Calculated properties

When a vacancy in Si-I (most favourable atomic arrangement for each defect charge) is calculated with DFT-r2SCAN (remark: the spin is unsure), the Ω_rel at q = 0 is -20.3 Å3, the lowest (most negative or least positive) strain derivative of the formation energy among defect orientations, (001) biaxial tension, q = 0 is 44 meV/%, the biaxial strain coefficient of the defect formation energy ((001) plane, tensile positive), highest value over all orientations, charge state 0 is 378 meV/%, the strain sensitivity of the defect formation energy under [110] uniaxial tensile stress, signed minimum over orientations (q = 0) is 21 meV/% and the rate of change of the formation energy with uniaxial-stress tensile strain along [110], q = 0, highest value over orientations is 177 meV/%.
When a superlattice built from repeated rutile TiO2/SnO2 (001) bilayers (period of 3 + 3 cation planes, relaxed to zero stress) is calculated with DFT-PBEsol (remark: not checked against measurements), the energy with respect to 0.5 rutile TiO2 + 0.5 rutile SnO2 is 80.6 meV per formula unit.